First-principles data

Q: What does r2SCAN with HSE06's shift give for HfO2-MgO-SiO2-Al2O3 glass (13.4 mol% MgO, 9.3 mol% SiO2 and 3.1 mol% Al2O3, balance HfO2) (remark: a learned potential made the glass)?
A: The theoretical Tauc optical gap is 5.47 eV and the real part of the refractive index at 633 nm is 1.986.

Q: What does r2SCAN with HSE06's shift give for SiO2-Y2O3-Al2O3 glass (24.3 mol% Y2O3 and 7.2 mol% Al2O3, balance SiO2) (remark: a learned potential made the glass)?
A: The theoretical Tauc optical gap is 6.42 eV and the real part of the refractive index at 633 nm is 1.694.

Task: estimate the r2SCAN with HSE06's shift result for amorphous Hf91Al9 oxide (remark: a learned potential made the glass).
Answer: theoretical Tauc optical gap 5.53 eV and real part of the refractive index at 633 nm 2.049

Task: estimate the r2SCAN+rVV10 result for amorphous Hf70Nb30 oxide (remark: a learned potential made the glass).
Answer: density (d) 7.812 g/cm^3, Young modulus 132 GPa, average number of nearest neighbors per cation 6.40, average bond length 2.076 Å and ΔE_form -3.44 eV atom⁻¹